Calculations on single-layer MoS$_{2}$/Mo (111) with r²SCAN+rVV10 with HSE06 band edges (remark: the sheet didn't stay whole; this method failed a lab check: a barrier's change between two contacts, against spectra) yield a barrier height Φ$_{Bn}$ of 0.762 eV and a barrier height Φ$_{Bp}$ of 1.32 eV. Calculations on the cubic Si (111)/hexagonal Al$_{5}$C$_{3}$N (0001) interface with r²SCAN+rVV10 yield a minimum atom–atom distance between film and substrate of 1.97 angstrom.